r2SCAN gives FePtPdTe6 (space group #149) a net spin moment of 0.08 μB per atom.

DD-PBE0 gives Cd3PbS2Se2 (space group #160) a computed bandgap of 1.82 eV.

PBEsol gives AlCu2BSe4 (space group #82) a θ_D from the mean sound velocity of 335.3 K.

r²SCAN+D3(BJ) predicts that C6H16Cu2N2O12 (space group #2) (pressurized to 1 GPa) (remark: doubtful: two programs disagree under rVV10) has a cell parameter a of 6.603 Å, a c-axis length of 7.731 Å and a relative change in volume ΔV/V_0 of -5.018 %.